Calculated properties

PET-OMat-S (machine-learned potential) gives TiVRu2Si4 [P4/mmm] a mean atomic volume of 13 Å3/atom.